Calculated properties

According to r2SCAN+rVV10, As1 K1 La2 Se2 in #164 has a ΔH<sub>f</sub> of -2.0 eV per atom. According to r2SCAN+U+rVV10, Cu1 Gd2 O4 Tl1 in #164 has a ΔH<sub>f</sub> of -2.6 eV per atom. At the r2SCAN level, Na2Gd2HfSi3O12 in Ibca shows a ΔH<sub>f</sub> of -3.2 eV per atom. At the HSE06 level, Nb2 O24 Sr7 Ti6 in #155 shows a ΔH<sub>f</sub> of -3.2 eV per atom. At the PBEsol level, Nb2 S4 Sn1 Tl1 in #164 shows a ΔH<sub>f</sub> of -0.9 eV per atom. According to HSE06, Cu2Nb8O21 in C2/m has a ΔH<sub>f</sub> of -2.5 eV per atom. According to r2SCAN, NaCaBiMoO6 in P21 has a ΔH<sub>f</sub> of -2.2 eV per atom. At the r2SCAN level, Al3 Bi1 Te6 in #163 shows a ΔH<sub>f</sub> of -0.5 eV per atom. At the HSE06 level, Mg1 Ni1 O2 in #123 shows a ΔH<sub>f</sub> of -2.2 eV per atom. According to HSE06, Mg1 N2 Zn2 in #164 has a ΔH<sub>f</sub> of -0.2 eV per atom. At the r2SCAN+rVV10 level, Na3TaO4 in Pnma shows a ΔH<sub>f</sub> of -2.4 eV per atom. At the r2SCAN+rVV10 level, Mg4 N24 O1 P12 Zn4 in #215 shows a ΔH<sub>f</sub> of -0.8 eV per atom. At the r2SCAN level, Hf1 Hg1 Mn1 in #129 shows a ΔH<sub>f</sub> of -0.1 eV per atom. According to PBEsol, In1 Mg5 Pt6 in #123 has a ΔH<sub>f</sub> of -0.8 eV per atom. According to r2SCAN+rVV10, N1 Sb3 Th1 in #11 has a ΔH<sub>f</sub> of -0.8 eV per atom. According to r2SCAN, Ho2ZrRu2Si3 in Cmcm has a ΔH<sub>f</sub> of -0.9 eV per atom. According to r2SCAN, Li1 Se2 Tl1 in #122 has a ΔH<sub>f</sub> of -0.7 eV per atom. According to r2SCAN, Cs1 S8 Ta68 in #123 has a ΔH<sub>f</sub> of -0.2 eV per atom. At the r2SCAN+rVV10 level, Cd1 Si1 Te3 in #136 shows a ΔH<sub>f</sub> of -0.2 eV per atom. At the r2SCAN level, C4 In3 Ta6 in #164 shows a ΔH<sub>f</sub> of -0.5 eV per atom. According to r2SCAN, As1 Ge1 Pt1 in #198 has a ΔH<sub>f</sub> of -0.4 eV per atom. According to r2SCAN, Fe1 Ge1 Ta1 in #62 has a ΔH<sub>f</sub> of -0.3 eV per atom. At the r2SCAN level, Ba2 Ir1 O6 Sr1 in #12 shows a ΔH<sub>f</sub> of -2.3 eV per atom. According to r2SCAN, Er1 Hf1 N2 in #166 has a ΔH<sub>f</sub> of -2.0 eV per atom. At the HSE06+D3 level, Cd5 Cl1 H1 O1 S5 Zn1 in #8 shows a ΔH<sub>f</sub> of -0.9 eV per atom. At the r2SCAN level, Hf2 O10 Pb3 in #29 shows a ΔH<sub>f</sub> of -2.1 eV per atom. According to r2SCAN+rVV10, Ge1 O6 Sn2 in #14 has a ΔH<sub>f</sub> of -1.9 eV per atom. At the r2SCAN level, Mg1 N1 Sc2 in #194 shows a ΔH<sub>f</sub> of -1.1 eV per atom. According to r2SCAN, V1 W1 in #221 has a ΔH<sub>f</sub> of -0.1 eV per atom. According to r2SCAN, Cu1 Ga2 Li1 S4 in #82 has a ΔH<sub>f</sub> of -0.9 eV per atom. According to r2SCAN+rVV10, Mg2 P6 Se9 Zn16 in #22 has a ΔH<sub>f</sub> of -0.6 eV per atom. According to r2SCAN, Cs1 N3 O6 Zr6 in #162 has a ΔH<sub>f</sub> of -2.7 eV per atom.